Calculated properties

[MACE-MPA-0 (machine-learned potential)] monoclinic Hf5InN6 (C2/m, No. 12): mean atomic volume = 11.9 Å³ per atom
[GGA-PBEsol] hexagonal Ta2VN3 (P-6, No. 174), +0.8% uniaxial strain along [1-100]: mean atomic volume = 10.6 Å³ per atom
[GFN1-xTB (tight binding)] trigonal GeSi7C7Sn (P3m1, No. 156), +1% uniaxial strain along [0001]: mean atomic volume = 12.7 Å³ per atom
[optB88-vdW] monoclinic Ni3Sn2Sb2 (C2/m, No. 12), +1% biaxial strain in the (100) plane: mean atomic volume = 19.4 Å³ per atom